DFT results

Mg₄SSeTe₂ (space group Pm), at a pressure of 1.5 GPa
functional: HSE06@PBE
calculated bandgap: 2.70 eV

Ga₂SeS, nanosheet, +1% equibiaxial in-plane strain
functional: HSE06@PBE
calculated bandgap: 2.64 eV

PbHg₂Zn₂S₅ (space group Imm2)
functional: DFT-PBE
atomic volume: 25.3 Å³/atom

Sn₄C₃Ge (space group P3m1), under uniaxial strain of +0.75% in the [0001] direction
functional: rev-vdW-DF2
atomic volume: 19.1 Å³/atom

NbWO5 (space group Amm2), +2.4% biaxial strain in the (001) plane
functional: DFT-PBEsol
lattice parameter along the a axis: 3.917 angstrom
b lattice parameter: 3.898 angstrom
lattice parameter c: 12.70 angstrom
theoretical density: 6.109 g/cc
⟨dNN⟩: 1.933 angstrom
distance from niobium to the closest atom in its first coordination shell: 1.898 angstrom

In₄Ga₄P₅As₃ (space group P1)
functional: DFT-PBE
theoretical density: 4.711 g/cc
⟨dNN⟩: 2.470 angstrom
lattice parameter along the a axis: 7.143 angstrom
b lattice parameter: 8.214 angstrom
lattice parameter c: 8.240 angstrom

LaAgCrO₄ (space group P4/nmm)
functional: DFT-r2SCAN
net magnetization: 0.29 Bohr magnetons per atom

SnGeN2 (space group Ima2), -2.25% biaxial strain in the (001) plane, other dimensions held
functional: vdW-DF-C09
hole effective mass (harmonic mean over directions): 0.502 m0
strain energy per atom: 11.85 meV atom⁻¹
average in-plane stress (tensile positive): -6.256 GPa

Fe₂PtNi (space group Pmmm), under uniaxial strain of +2.4% in the [010] direction, other dimensions fixed
functional: DFT-PBEsol
⟨dNN⟩: 2.499 angstrom
distance from platinum to the closest atom in its first coordination shell: 2.574 angstrom
longest center-to-vertex distance in the Pt coordination polyhedron: 2.643 angstrom

RuPtNiSi₆ (space group P3m1)
functional: revPBE
density of states within about 0.2 eV of the Fermi energy: 0.253 states/eV per atom

HgZn3Te4 (space group Amm2), -1% uniaxial strain along [010]
functional: DFT (LDA)
hole effective mass (harmonic mean over directions): 0.126 m0
strain energy per atom: 0.569 meV atom⁻¹
σ (uniaxial, tension positive): -0.633 GPa

K₂NaCl₃ (space group I4/mmm), (001) plane strained biaxially by -2%
functional: vdW-DF-cx
calculated bandgap: 5.24 eV